Calculated properties

crystal; space group; case; functional; remark; result; observed
BN; F-43m; interstitial Mg; G0W0 from r2SCAN + r2SCAN relaxation energies; "a lower state may be missing; the host's gap may be too narrow; not converged with the cell's size; not checked against measurements"; "(2+/1+) level relative to the valence band maximum 4.11 eV; (1+/0) level relative to the valence band maximum 4.71 eV"; -
GeSi3; P-4m2; Pt on Ge's site, an ordered alloy; r2SCAN with HSE06 band edges; "spin-orbit coupling matters here, and is left out; less sure for a partly filled d or f shell; a charge may not be stable; this method missed its lab check"; "(0/1−) level relative to the valence band maximum 0.88 eV; (0/1−) level's depth below the conduction band minimum 0.05 eV"; -
bixbyite In₂O₃; -; In-site vacancy, In sublattice position coordinated by 6 O atoms, mean separation 2.19 Å, total spin magnetization 3 μB (charge state +2), 2 μB (charge state +1); HISS; "the same atoms are lower as another defect; the spin is unsure; this method missed its lab check"; "(2+/1+) level relative to the valence band maximum 1.11 eV; (2+/1+) level's depth below the conduction band minimum 2.44 eV"; -
N on O's site in amorphous In-Ga-Zn oxide (In:Ga:Zn = 1:1:4); -; at an O site originally bonded to Zn at 1.90 Å, Zn at 1.91 Å, In at 2.07 Å; DFT-HSE06; "a learned potential made the glass; not checked against measurements, and a related check on crystals missed; one site in one model; may include the glass's own relaxation; includes a lasting rearrangement of the glass"; (1+/1−) level relative to the valence band maximum 1.43 eV; -
monoclinic Al₇BN₈; Cm; Zr at the B position, alloy with ordered site occupancies; DFT-HSE06; "less sure for a partly filled d or f shell; a charge may not be stable; the carriers may be the host's own; the host's gap may be too narrow; this method missed its lab check"; "(0/1−) level relative to the valence band maximum 4.93 eV; (0/1−) level's depth below the conduction band minimum 0.12 eV; (1−/2−) level relative to the valence band maximum 5.00 eV; (1−/2−) level's depth below the conduction band minimum 0.06 eV"; -
sinoite (Si₂N₂O); -; F at the O position adjacent to O on the N site, lowest-energy configuration for each charge state; DD-r2SCAN; "the pair may not be bound; its two charges lie on unlike sites or axes; not checked against measurements"; "(2+/0) level relative to the valence band maximum 3.51 eV; pressure coefficient of the energy separation from the VBM up to the (+2/0) level 8 meV/GPa; pressure coefficient of EC − ε(+2/0) 55 meV/GPa"; -
sulfur vacancy in an isolated 2H-phase MoS₂ monolayer stretched biaxially by 4%; -; -; r2SCAN+rVV10; "the carrier is lower when delocalised; such values missed their lab check"; "(1+/0) level relative to the valence band maximum -0.57 eV; (1+/0) level's depth below the conduction band minimum 1.45 eV; Fermi-level position of the +1/0 charge-state transition, with the vacuum level as zero -6.47 eV"; -
c-BAs; -; Ni in an interstitial position; DFT-HSE06; "a lower state may be missing; less sure for a partly filled d or f shell; this method missed its lab check"; "(1+/0) level relative to the valence band maximum 0.29 eV; (1+/0) level's depth below the conduction band minimum 1.54 eV"; -
CuAu-ordered GaAlAs₂; P4̄m2; N in an interstitial position, alloy with ordered site occupancies; r2SCAN with HSE06 band edges; a lower state may be missing; "(1+/0) level relative to the valence band maximum 0.12 eV; (1+/0) level's depth below the conduction band minimum 1.73 eV; (0/1−) level relative to the valence band maximum 0.95 eV; (0/1−) level's depth below the conduction band minimum 0.89 eV"; -
zinc-blende SiC; -; N in an interstitial position, lowest-energy configuration for each charge state; DFT-r2SCAN; "the spin is unsure; not checked against measurements"; "(2+/1+) level relative to the valence band maximum 0.08 eV; pressure coefficient of the energy separation from the VBM up to the (+2/+1) level 1 meV/GPa; pressure coefficient of EC − ε(+2/+1) -4 meV/GPa"; -
monoclinic HfZrO₄; Pc; W at the Hf position, spin magnetic moments of 2 and 3 μB in charge states 0 and -1, respectively; HISS; this method missed its lab check; "(0/1−) level relative to the valence band maximum 5.36 eV; (0/1−) level's depth below the conduction band minimum 1.13 eV"; -
wurtzite InN; P63mc; Zn on In's site; r2SCAN with HSE06 band edges; "an unsure finite-size correction; may be too deep; only probably shallow; this method missed its lab check"; "(0/1−) level relative to the valence band maximum 0.10 eV; (0/1−) level's depth below the conduction band minimum 0.58 eV"; -
β-Si₃N₄; -; Cr at the Si position, spin magnetic moments of 1 and 2 μB in charge states +1 and 0, respectively; DD-r2SCAN; -; "(1+/0) level relative to the valence band maximum 0.71 eV; (1+/0) level's depth below the conduction band minimum 6.24 eV"; -
Ge-I; -; Pt at a substitutional site; DD-RSH-CAM; "an unsure finite-size correction; spin-orbit coupling matters here, and is left out; less sure for a partly filled d or f shell; this method missed its lab check"; "(0/1−) level relative to the valence band maximum 0.48 eV; (0/1−) level's depth below the conduction band minimum 0.23 eV"; Ge (Fd-3m): defect level above the valence band = 0.2 eV (for Pt, acceptor), defect level below the conduction band = 0.12 eV (for Pt, acceptor)
rhodium interstitial in hydrogenated silicon nitride glass (SiN:H), 20 at.% hydrogen; -; mean of per-cell minimum-energy sites; DD-PBE0 on r2SCAN geometries; "not checked against measurements; the glass is a bond-switching model; the guest binds to a flaw of the glass in some cells"; "(3+/2+) level relative to the valence band maximum 0.47 eV; (2+/1+) level relative to the valence band maximum 1.31 eV"; -
bismuth atom replacing tellurium in a free-standing 2H-MoTe₂ monolayer; -; -; r2SCAN+rVV10+SOC; such values missed their lab check; "(1+/0) level relative to the valence band maximum -0.24 eV; (1+/0) level's depth below the conduction band minimum 1.28 eV; Fermi-level position of the +1/0 charge-state transition, with the vacuum level as zero -5.19 eV; (0/1−) level relative to the valence band maximum 0.39 eV; (0/1−) level's depth below the conduction band minimum 0.65 eV; Fermi-level position of the 0/-1 charge-state transition, with the vacuum level as zero -4.56 eV"; -
zinc-blende SiGe; -; S at the Si position, ordered compound, not a random alloy, M_tot(q = +2) = 0 μB, M_tot(q = +1) = 1 μB; DFT-HSE06; -; "(2+/1+) level relative to the valence band maximum 0.42 eV; (2+/1+) level's depth below the conduction band minimum 0.68 eV"; -
α-SnO; P4/nmm; Br on O's site; HSE06 + a hydrogenic model with r2SCAN's band mass; "an unsure finite-size correction; this method missed its lab check"; "(1+/0) level relative to the valence band maximum 0.33 eV; (1+/0) level's depth below the conduction band minimum 0.01 eV"; -
orthorhombic GeAsSe; Pnna; F in an interstitial position; r2SCAN+rVV10 with HSE06 band edges; a lower state may be missing; "(1+/1−) level relative to the valence band maximum 1.06 eV; (1+/1−) level's depth below the conduction band minimum 1.21 eV"; -
baddeleyite-type HfO₂; -; Zr at the Hf position adjacent to H in an interstitial position, net magnetization 1 μB (q = 0), 0 μB (q = -1), metastable geometry for q = 0; HISS; "one charge is never the lowest (negative U); this method missed its lab check"; "(0/1−) level relative to the valence band maximum 3.22 eV; (0/1−) level's depth below the conduction band minimum 3.35 eV"; -
wurtzite AlN; P6₃mc; Ge at the N position, lowest-energy configuration for each charge state; DFT-HSE06; not checked against measurements; "(1+/0) level relative to the valence band maximum 2.33 eV; pressure coefficient of the energy separation from the VBM up to the (+1/0) level 9 meV/GPa; pressure coefficient of EC − ε(+1/0) 35 meV/GPa"; -
selenium substituting for tin in a free-standing black-phosphorus-like puckered SnSe monolayer; -; -; r2SCAN+rVV10; "depends on the cell's size; the same atoms are lower as another defect; one charge is never the lowest in HSE06 (negative U); such values missed their lab check"; "(0/1−) level relative to the valence band maximum 0.27 eV; (0/1−) level's depth below the conduction band minimum 1.11 eV; Fermi-level position of the 0/-1 charge-state transition, with the vacuum level as zero -4.38 eV"; -
V_Mo–H_ad complex (V = vanadium) in free-standing ML 2H-MoSe₂; -; -; r2SCAN+rVV10; "the same atoms are lower as another defect; such values missed their lab check"; "(1+/0) level relative to the valence band maximum -0.24 eV; (1+/0) level's depth below the conduction band minimum 1.81 eV; Fermi-level position of the +1/0 charge-state transition, with the vacuum level as zero -5.82 eV; (0/1−) level relative to the valence band maximum 1.63 eV; (0/1−) level's depth below the conduction band minimum -0.06 eV; Fermi-level position of the 0/-1 charge-state transition, with the vacuum level as zero -3.95 eV"; -
rhombohedral ZnInGaO₄; R3m; vanadium at the In position; DD-RSH-CAM; "less sure for a partly filled d or f shell; the host's gap may be too wide; this method missed its lab check"; "(2+/1+) level relative to the valence band maximum 1.36 eV; (2+/1+) level's depth below the conduction band minimum 3.11 eV; (1+/0) level relative to the valence band maximum 2.40 eV; (1+/0) level's depth below the conduction band minimum 2.06 eV"; -
free-standing 1T-HfS₂ monolayer with Re at the Hf site; -; -; r2SCAN+rVV10+SOC; such values missed their lab check; "(2+/1+) level relative to the valence band maximum -0.54 eV; (2+/1+) level's depth below the conduction band minimum 2.10 eV; Fermi-level position of the +2/+1 charge-state transition, with the vacuum level as zero -7.18 eV; (1+/0) level relative to the valence band maximum -0.11 eV; (1+/0) level's depth below the conduction band minimum 1.68 eV; Fermi-level position of the +1/0 charge-state transition, with the vacuum level as zero -6.75 eV"; -
zinc-blende GaP; F-43m; interstitial Cl; G0W0 from r2SCAN + r2SCAN relaxation energies; "a lower state may be missing; not converged with the cell's size; not checked against measurements"; (1+/1−) level relative to the valence band maximum 1.66 eV; -
rhombohedral Pb₂ZrTiO₆; R3m; Ru at the Ti position; DD-RSH-CAM; less sure for a partly filled d or f shell; "(1+/0) level relative to the valence band maximum 1.62 eV; (1+/0) level's depth below the conduction band minimum 2.76 eV; (0/1−) level relative to the valence band maximum 2.22 eV; (0/1−) level's depth below the conduction band minimum 2.16 eV; (1−/2−) level relative to the valence band maximum 2.90 eV; (1−/2−) level's depth below the conduction band minimum 1.48 eV"; -
zinc-blende GaAs; -; Ru at the Ga position; DD-RSH-CAM; "spin-orbit coupling matters here, and is left out; less sure for a partly filled d or f shell"; "(1+/0) level relative to the valence band maximum 0.59 eV; (1+/0) level's depth below the conduction band minimum 0.98 eV"; -
additional Sb atom in porous low-k organosilicate (SiCOH) containing two CH3 groups for every three Si; -; mean of per-cell minimum-energy sites; DD-PBE0 on r2SCAN geometries; "not checked against measurements; the glass is a bond-switching model"; "(2+/1+) level relative to the valence band maximum 3.00 eV; (1+/0) level relative to the valence band maximum 5.11 eV; (0/1−) level relative to the valence band maximum 7.71 eV"; -
beta-MoSi₂; -; F in an interstitial position; DD-RSH-CAM; "an unsure finite-size correction; a lower state may be missing; a charge may not be stable; this method missed its lab check"; "(1+/1−) level relative to the valence band maximum 0.05 eV; (1+/1−) level's depth below the conduction band minimum 0.31 eV"; -
diamond (C); -; F in an interstitial position; DFT-HSE06; "a lower state may be missing; the host's gap may be too narrow; this method missed its lab check"; "(1+/0) level relative to the valence band maximum 3.46 eV; (1+/0) level's depth below the conduction band minimum 1.84 eV"; -
tetragonal BaTiO₃; -; Mo at the Ba position; DD-RSH-CAM; "the perfect host is probably unstable at 0 K; less sure for a partly filled d or f shell"; "(4+/3+) level relative to the valence band maximum 2.12 eV; (4+/3+) level's depth below the conduction band minimum 2.24 eV; (3+/2+) level relative to the valence band maximum 2.59 eV; (3+/2+) level's depth below the conduction band minimum 1.76 eV"; -